DFT results

crystal  case  method  remark  result
gas-phase dissociative attachment (e + CF3CH2OCF2CHF2 → CF3⁻ + CHF2CF2OCH2)  parent molecule: 1,1,2,2-tetrafluoroethyl 2,2,2-trifluoroethyl ether  PBE0-D3(BJ)//ωB97X-D3(BJ)  not checked against measurements  0 K thermochemical limit for the reaction 2.39 eV
the reaction Ru(CO)3* → Ru(CO)2* + CO* on Ru(10-15)  -  harmonic transition-state theory on rev-vdW-DF2  this method missed its lab check on barriers  log10 k_fwd (s⁻¹) at 200 °C 12.9; log10 k_fwd (s⁻¹) at 300 °C 13.0; log10 k_fwd (s⁻¹) at 400 °C 13.0; log10 of the reverse rate constant in s⁻¹ at 300 °C, per site at unit coverages 10.3
bare (-111) surface of monoclinic HfO2  surface Hf atom (bonded to 6 O, and to F of the adsorbate; 1.1 Å below the adsorbate-free surface's top heavy atom; one of 2 alike) beside intact adsorbed MoF6, 0.76 nm⁻² coverage  HSE06 ΔSCF on r2SCAN+rVV10 geometries  its lab check passed, but had no case like this; its calibration, in a metal, may not carry over; at best metastable, as a reacted form is lower; less sure for a transition metal in a compound  binding energy E_b of the hafnium 4f7/2 level with respect to the vacuum level of the surface without adsorbates (calibrated to one measured line) 21.83 eV
gaseous Se(NCO)2  name: bis(isocyanato)selenium  B2GP-PLYP-D3(BJ)//ωB97X-D3(BJ)  not checked against measurements  IE_v 9.17 eV; IE_ad 8.76 eV; EA_vert 0.20 eV; adiabatic electron affinity EA_ad 2.31 eV; negative-ion vertical detachment energy 3.87 eV